RPBE + transition-state theory with r2SCAN vibrations predicts that interstitial aluminum (Al(i)) in Al3Zr4 in P6/mmm, #191 (remark: the same calculation in r2SCAN missed its lab check on diffusion in compounds; a lower path may exist) has a lg D of the defect itself, ⊥ c, 300 °C, D in cm² s⁻¹ of -4.5.
RPBE + transition-state theory with r2SCAN vibrations predicts that Sc–vacancy pair on the Si sublattice in ScSi in Cmcm, #63 (remark: the same calculation in r2SCAN missed its lab check on diffusion in compounds) has a lg D of the migrating defect in the [100] direction (a axis), D in cm² s⁻¹, 300 °C of -26.7.
PBEsol + transition-state theory with r2SCAN vibrations gives the Ta adatom on Si-terminated CuAl2-type Ta2Si(211) (ideal cut) (remark: the same calculation in r2SCAN missed its lab check on pure metals' adatoms; its lowest form is Ta on Si's site plus Si adatom; another, rearranged cut of this plane is lower; this ideal face wouldn't be stable in equilibrium) a log10[Dd (cm²/s)] along [-111] at T = 300 °C of -13.6, a log10 of the surface diffusion coefficient for mass transport times layer thickness, δD_s in cm³/s, at 100 °C along [-111] for the stoichiometric crystal of -42.8, a log10 of the surface diffusion coefficient for mass transport times layer thickness, δD_s in cm³/s, at 300 °C along [-111] for the stoichiometric crystal of -31.5 and a log10 of the surface diffusion coefficient for mass transport times layer thickness, δD_s in cm³/s, at 400 °C along [-111] for the stoichiometric crystal of -28.4.
RPBE + transition-state theory with r2SCAN vibrations gives an aluminum-site vacancy (VAl) in Al3Cu2 in P-3m1, #164 (remark: the same calculation in r2SCAN missed its lab check on diffusion in compounds; its lowest form is Cu vacancy plus Cu on Al's site) a lg D of the migrating defect in the [001] direction (c axis), D in cm² s⁻¹, 300 °C of -9.1.
PBEsol + transition-state theory with r2SCAN vibrations predicts that Zr–vacancy pair on the Si sublattice in ZrSi in Cmcm, #63 (remark: the same calculation in r2SCAN missed its lab check on diffusion in compounds; a lower path may exist) has a base-10 logarithm of the b-axis defect diffusivity in cm²/s at 300 °C of -39.5.
PBEsol + transition-state theory with r2SCAN vibrations gives the Al vacancy on Al-terminated L12 Al3Zr(110) (ideal cut, lowest-energy termination) (remark: the same calculation in r2SCAN missed its lab check on pure metals' adatoms) a log10 of the surface-defect hopping diffusivity in cm²/s at 300 °C, transverse to [001] of -10.3, a log10 surface mass diffusivity δD [cm³/s], stoichiometric crystal, across [001], 100 °C of -28.4, a log10 surface mass diffusivity δD [cm³/s], stoichiometric crystal, across [001], 300 °C of -22.1 and a log10 surface mass diffusivity δD [cm³/s], stoichiometric crystal, across [001], 400 °C of -20.3.
r2SCAN + transition-state theory with r2SCAN vibrations gives the vacancy left by removing one Lu atom from the Lu/Si-terminated (001) surface of CrB-type LuSi (ideal cut) (remark: this method missed its lab check on pure metals' adatoms; a lower path may exist; this ideal face wouldn't be stable in equilibrium) a log10 of the surface-defect hopping diffusivity in cm²/s at 300 °C, transverse to [100] of -27.3, a log10 surface mass diffusivity δD [cm³/s], stoichiometric crystal, across [100], 100 °C of -63.0, a log10 surface mass diffusivity δD [cm³/s], stoichiometric crystal, across [100], 300 °C of -44.1 and a log10 surface mass diffusivity δD [cm³/s], stoichiometric crystal, across [100], 400 °C of -38.9.
r2SCAN + transition-state theory with r2SCAN vibrations gives paired Cu and Al vacancies in AlCu3 in Pmmn, #59 (with the a axis shorter than b) (remark: this method missed its lab check on diffusion in compounds; its lowest form is 2 × Cu vacancy plus Cu on Al's site; a lower path may exist) a lg D of the migrating defect in the [001] direction (c axis), D in cm² s⁻¹, 300 °C of -11.2.
PBEsol + transition-state theory with r2SCAN vibrations predicts that the Si vacancy on Ni/Si-terminated MnP-type NiSi(010) (ideal cut) (remark: the same calculation in r2SCAN missed its lab check on pure metals' adatoms; its lowest form is 2 × Si vacancy plus Si on Ni's site plus Ni adatom; a lower form of the defect may exist; this ideal face wouldn't be stable in equilibrium) has a log10[Dd (cm²/s)] along [100] at T = 300 °C of -8.1, a log10 of the surface diffusion coefficient for mass transport times layer thickness, δD_s in cm³/s, at 100 °C along [100] for the stoichiometric crystal of -32.2, a log10 of the surface diffusion coefficient for mass transport times layer thickness, δD_s in cm³/s, at 300 °C along [100] for the stoichiometric crystal of -24.3 and a log10 of the surface diffusion coefficient for mass transport times layer thickness, δD_s in cm³/s, at 400 °C along [100] for the stoichiometric crystal of -22.2.
r2SCAN + transition-state theory with r2SCAN vibrations gives a single Cu adatom on the fcc Cu (311) surface (ideal cut) (remark: this method missed its lab check) a log10 of the surface-defect hopping diffusivity in cm²/s at 300 °C, transverse to [0-11] of -9.2, a log10 of the surface diffusivity δD_s perpendicular to [0-11] in cm³/s at 100 °C of -24.7, a log10 of the surface diffusivity δD_s perpendicular to [0-11] in cm³/s at 300 °C of -19.1 and a log10 of the surface diffusivity δD_s perpendicular to [0-11] in cm³/s at 400 °C of -17.5.
PBEsol + transition-state theory with r2SCAN vibrations predicts that paired Rh and Si vacancies in Rh2Si in Pnma, #62 (remark: the same calculation in r2SCAN missed its lab check on diffusion in compounds; a lower path may exist) has a lg D of the migrating defect in the [001] direction (c axis), D in cm² s⁻¹, 300 °C of -12.6.
r2SCAN + transition-state theory with r2SCAN vibrations predicts that the Al adatom on the Ca-terminated C15 Al2Ca(111) surface (top atoms shifted to the lowest form found in the cut's own cell) (remark: this method missed its lab check on pure metals' adatoms; uses lower magnetic states in which it wasn't relaxed; this form of the face wouldn't be stable in equilibrium) has a log10 of the surface-defect hopping diffusivity in cm²/s at 300 °C of -7.8, a log10 of the mass-transfer surface diffusivity δs·Ds in cm^3/s at 100 °C, stoichiometric composition of -30.2, a log10 of the mass-transfer surface diffusivity δs·Ds in cm^3/s at 300 °C, stoichiometric composition of -22.7 and a log10 of the mass-transfer surface diffusivity δs·Ds in cm^3/s at 400 °C, stoichiometric composition of -20.7.
PBEsol + transition-state theory with r2SCAN vibrations predicts that the Ti adatom on the Si-terminated C54 TiSi2(111) surface (top atoms shifted to the lowest form found in the cut's own cell, with a the shortest axis and c the longest) (remark: the same calculation in r2SCAN missed its lab check on pure metals' adatoms; a lower path may exist; the path runs obliquely to this direction) has a log10 of the surface-defect hopping diffusivity in cm²/s at 300 °C, transverse to [-110] of -17.5, a log10 surface mass diffusivity δD [cm³/s], stoichiometric crystal, across [-110], 100 °C of -45.4, a log10 surface mass diffusivity δD [cm³/s], stoichiometric crystal, across [-110], 300 °C of -33.0 and a log10 surface mass diffusivity δD [cm³/s], stoichiometric crystal, across [-110], 400 °C of -29.6.
PBEsol + transition-state theory with r2SCAN vibrations predicts that a silicon-site vacancy (VSi) in ZrSi2 in Cmcm, #63 (remark: the same calculation in r2SCAN missed its lab check on diffusion in compounds) has a lg D of the migrating defect in the [001] direction (c axis), D in cm² s⁻¹, 300 °C of -5.9.
RPBE + transition-state theory with r2SCAN vibrations gives interstitial molybdenum (Mo(i)) in Mo3Si in Pm-3n, #223 (remark: the same calculation in r2SCAN missed its lab check on diffusion in compounds; its lowest form is Mo on Si's site plus Si interstitial) a log₁₀ of the defect's own diffusivity (cm²/s, not multiplied by defect concentration) at 300 °C of -10.4.
PBEsol + transition-state theory with r2SCAN vibrations gives paired Pd and Si vacancies in Pd2Si in P-62m, #189 (remark: the same calculation in r2SCAN missed its lab check on diffusion in compounds; the vibrations may not be converged with the k-points; a lower path may exist; may depend on the cell's size; the crystal distorts easily, so it may depend on the cell; may be far off, as the crystal is nearly unstable) a lg D of the defect itself, ⊥ c, 300 °C, D in cm² s⁻¹ of -9.9.
PBEsol + transition-state theory with r2SCAN vibrations gives the calcium adatom on a (001)-oriented, Ca/Si-terminated surface of CrB-structure CaSi (ideal cut) (remark: the same calculation in r2SCAN missed its lab check on pure metals' adatoms; this ideal face wouldn't be stable in equilibrium) a log10[Dd (cm²/s)] along [100] at T = 300 °C of -8.0, a log10 of the surface diffusion coefficient for mass transport times layer thickness, δD_s in cm³/s, at 100 °C along [100] for the stoichiometric crystal of -26.1, a log10 of the surface diffusion coefficient for mass transport times layer thickness, δD_s in cm³/s, at 300 °C along [100] for the stoichiometric crystal of -20.8 and a log10 of the surface diffusion coefficient for mass transport times layer thickness, δD_s in cm³/s, at 400 °C along [100] for the stoichiometric crystal of -19.3.
r2SCAN + transition-state theory with r2SCAN vibrations gives V_Cu on the Al–Cu-terminated C2/m CuAl(20-1) surface (top atoms shifted to the lowest form found in the cut's own cell, cell with β = 125°) (remark: this method missed its lab check on pure metals' adatoms; this form of the face wouldn't be stable in equilibrium) a log10[Dd (cm²/s)] along [0-10] at T = 300 °C of -9.2.
RPBE + transition-state theory with r2SCAN vibrations gives the Si monovacancy on the Si termination of ThSi2-type LaSi2(112) (ideal cut, lowest-energy termination) (remark: the same calculation in r2SCAN missed its lab check on pure metals' adatoms; a lower path may exist; this ideal face wouldn't be stable in equilibrium) a log10[Dd (cm²/s)] along [-110] at T = 300 °C of -27.9, a log10 of the surface diffusion coefficient for mass transport times layer thickness, δD_s in cm³/s, at 100 °C along [-110] for the stoichiometric crystal of -62.0, a log10 of the surface diffusion coefficient for mass transport times layer thickness, δD_s in cm³/s, at 300 °C along [-110] for the stoichiometric crystal of -43.4 and a log10 of the surface diffusion coefficient for mass transport times layer thickness, δD_s in cm³/s, at 400 °C along [-110] for the stoichiometric crystal of -38.2.
PBEsol + transition-state theory with r2SCAN vibrations predicts that the Hf adatom on Al-terminated D022 Al3Hf(112) (top atoms shifted to the lowest form found in the cut's own cell) (remark: the same calculation in r2SCAN missed its lab check on pure metals' adatoms; its lowest form is Hf on Al's site plus Al adatom; a lower path may exist; no saddle was resolved above the path's highest minimum; the saddle point is unconfirmed) has a log10 of the surface-defect hopping diffusivity in cm²/s at 300 °C, transverse to [11-1] of -15.9, a log10 surface mass diffusivity δD [cm³/s], stoichiometric crystal, across [11-1], 100 °C of -53.4, a log10 surface mass diffusivity δD [cm³/s], stoichiometric crystal, across [11-1], 300 °C of -38.1 and a log10 surface mass diffusivity δD [cm³/s], stoichiometric crystal, across [11-1], 400 °C of -33.8.
PBEsol + transition-state theory with r2SCAN vibrations predicts that interstitial yttrium (Y(i)) in YAl3 in P6_3/mmc, #194 (remark: the same calculation in r2SCAN missed its lab check on diffusion in compounds; a lower path may exist) has a lg D of the migrating defect in the [001] direction (c axis), D in cm² s⁻¹, 300 °C of -15.2.
r2SCAN + transition-state theory with r2SCAN vibrations predicts that the Al vacancy on Al/Au-terminated fluorite AuAl2(110) (ideal cut) (remark: this method missed its lab check on pure metals' adatoms; this ideal face wouldn't be stable in equilibrium) has a log10[Dd (cm²/s)] along [-110] at T = 300 °C of -6.3, a log10 of the surface diffusion coefficient for mass transport times layer thickness, δD_s in cm³/s, at 100 °C along [-110] for the stoichiometric crystal of -25.6, a log10 of the surface diffusion coefficient for mass transport times layer thickness, δD_s in cm³/s, at 300 °C along [-110] for the stoichiometric crystal of -20.4 and a log10 of the surface diffusion coefficient for mass transport times layer thickness, δD_s in cm³/s, at 400 °C along [-110] for the stoichiometric crystal of -18.9.
r2SCAN + transition-state theory with r2SCAN vibrations gives the Ni vacancy on Ni/Si-terminated δ-Ni2Si(101) (ideal cut, lowest-energy termination) (remark: this method missed its lab check on pure metals' adatoms) a log10[Dd (cm²/s)] along [010] at T = 300 °C of -9.3, a log10 of the surface diffusion coefficient for mass transport times layer thickness, δD_s in cm³/s, at 100 °C along [010] for the stoichiometric crystal of -26.6, a log10 of the surface diffusion coefficient for mass transport times layer thickness, δD_s in cm³/s, at 300 °C along [010] for the stoichiometric crystal of -20.7 and a log10 of the surface diffusion coefficient for mass transport times layer thickness, δD_s in cm³/s, at 400 °C along [010] for the stoichiometric crystal of -19.1.
r2SCAN + transition-state theory with r2SCAN vibrations predicts that the Al adatom on Al-terminated θ-CuAl2(110) (top atoms shifted to the lowest form found in the cut's own cell) (remark: this method missed its lab check on pure metals' adatoms) has a log10 of the surface-defect hopping diffusivity in cm²/s at 300 °C, transverse to [1-11] of -6.1, a log10 surface mass diffusivity δD [cm³/s], stoichiometric crystal, across [1-11], 100 °C of -21.6, a log10 surface mass diffusivity δD [cm³/s], stoichiometric crystal, across [1-11], 300 °C of -17.5 and a log10 surface mass diffusivity δD [cm³/s], stoichiometric crystal, across [1-11], 400 °C of -16.4.
PBEsol + transition-state theory with r2SCAN vibrations predicts that an Ru adatom on the (10-11) surface of hcp Ru (ideal cut, lowest-energy termination) (remark: the same calculation in r2SCAN missed its lab check) has a log10 of the surface-defect hopping diffusivity in cm²/s at 300 °C, transverse to [010] of -12.3, a log10 of the surface diffusivity δD_s perpendicular to [010] in cm³/s at 100 °C of -37.2, a log10 of the surface diffusivity δD_s perpendicular to [010] in cm³/s at 300 °C of -27.7 and a log10 of the surface diffusivity δD_s perpendicular to [010] in cm³/s at 400 °C of -25.0.
r2SCAN + transition-state theory with r2SCAN vibrations predicts that the Al vacancy on Al/Hf-terminated CrB-type HfAl(001) (ideal cut) (remark: this method missed its lab check on pure metals' adatoms; this ideal face wouldn't be stable in equilibrium) has a log10[Dd (cm²/s)] along [100] at T = 300 °C of -8.9, a log10 of the surface diffusion coefficient for mass transport times layer thickness, δD_s in cm³/s, at 100 °C along [100] for the stoichiometric crystal of -33.0, a log10 of the surface diffusion coefficient for mass transport times layer thickness, δD_s in cm³/s, at 300 °C along [100] for the stoichiometric crystal of -25.0 and a log10 of the surface diffusion coefficient for mass transport times layer thickness, δD_s in cm³/s, at 400 °C along [100] for the stoichiometric crystal of -22.8.
r2SCAN + transition-state theory with r2SCAN vibrations predicts that interstitial aluminum (Al(i)) in CaAl4 in I4/mmm, #139 (remark: this method missed its lab check on diffusion in compounds) has a lg D of the migrating defect in the [001] direction (c axis), D in cm² s⁻¹, 300 °C of -7.8.
PBEsol + transition-state theory with r2SCAN vibrations predicts that the titanium adatom on the aluminum-terminated (001) face of D022-type Al3Ti (ideal cut, lowest-energy termination) (remark: the same calculation in r2SCAN missed its lab check on pure metals' adatoms; its lowest form is Ti on Al's site plus Al adatom; uses lower magnetic states in which it wasn't relaxed) has a log10 of the surface-defect hopping diffusivity in cm²/s at 300 °C of -17.3, a log10 of the mass-transfer surface diffusivity δs·Ds in cm^3/s at 100 °C, stoichiometric composition of -56.7, a log10 of the mass-transfer surface diffusivity δs·Ds in cm^3/s at 300 °C, stoichiometric composition of -40.0 and a log10 of the mass-transfer surface diffusivity δs·Ds in cm^3/s at 400 °C, stoichiometric composition of -35.3.
RPBE + transition-state theory with r2SCAN vibrations predicts that a hafnium-site vacancy (VHf) in HfSi2 in Cmcm, #63 (remark: the same calculation in r2SCAN missed its lab check on diffusion in compounds; a lower path may exist) has a lg D of the migrating defect in the [100] direction (a axis), D in cm² s⁻¹, 300 °C of -45.0.
PBEsol + transition-state theory with r2SCAN vibrations predicts that Ni–vacancy pair on the Al sublattice in Al3Ni5 in Cmmm, #65 (with the a axis shorter than b) (remark: the same calculation in r2SCAN missed its lab check on diffusion in compounds; a lower form of the defect may exist) has a lg D of the migrating defect in the [001] direction (c axis), D in cm² s⁻¹, 300 °C of -15.3.
RPBE + transition-state theory with r2SCAN vibrations predicts that the rhodium adatom on a (010)-oriented, Rh/Si-terminated surface of MnP-structure RhSi (ideal cut) (remark: the same calculation in r2SCAN missed its lab check on pure metals' adatoms) has a log10[Dd (cm²/s)] along [100] at T = 300 °C of -10.6, a log10 of the surface diffusion coefficient for mass transport times layer thickness, δD_s in cm³/s, at 100 °C along [100] for the stoichiometric crystal of -27.3, a log10 of the surface diffusion coefficient for mass transport times layer thickness, δD_s in cm³/s, at 300 °C along [100] for the stoichiometric crystal of -21.4 and a log10 of the surface diffusion coefficient for mass transport times layer thickness, δD_s in cm³/s, at 400 °C along [100] for the stoichiometric crystal of -19.7.
RPBE + transition-state theory with r2SCAN vibrations gives the Al vacancy on Al/Pt-terminated fluorite PtAl2(110) (ideal cut) (remark: the same calculation in r2SCAN missed its lab check on pure metals' adatoms; this ideal face wouldn't be stable in equilibrium) a log10 of the surface-defect hopping diffusivity in cm²/s at 300 °C, transverse to [-110] of -7.8, a log10 surface mass diffusivity δD [cm³/s], stoichiometric crystal, across [-110], 100 °C of -29.6, a log10 surface mass diffusivity δD [cm³/s], stoichiometric crystal, across [-110], 300 °C of -22.5 and a log10 surface mass diffusivity δD [cm³/s], stoichiometric crystal, across [-110], 400 °C of -20.5.